Simulation summary

formula	system	theory	remark	result
silicon-doped α-Ga₂O₃ (R-3c), 6.25% Ga-site substitution, 2.6×10²¹ cm⁻³	periodic array of neutral dopants, at the undoped r2SCAN lattice, no spin-orbit coupling	TASK on r²SCAN geometries	the same calculation in HSE06 missed its lab check	theoretical change in Eg on adding as many electrons to the undoped host in jellium -0.072 eV; optical effective mass m*_opt of the dopant-free host with as many extra electrons and a uniform neutralizing background 0.537 m_0; unscreened ħω_p (undoped host, same electron count, jellium background) 2.58 eV
Mo-site-doped 2H-MoSe₂ (P63/mmc) with an atomic ratio Re/(Mo + Re) of 4.17% (6.7×10²⁰ cm⁻³)	bulk layered crystal, periodic array of neutral dopants, at the undoped r2SCAN+rVV10 lattice, no spin-orbit coupling	r²SCAN on r²SCAN+rVV10 geometries	the same calculation in HSE06 missed its lab check	theoretical change in Eg on adding as many electrons to the undoped host in jellium -0.002 eV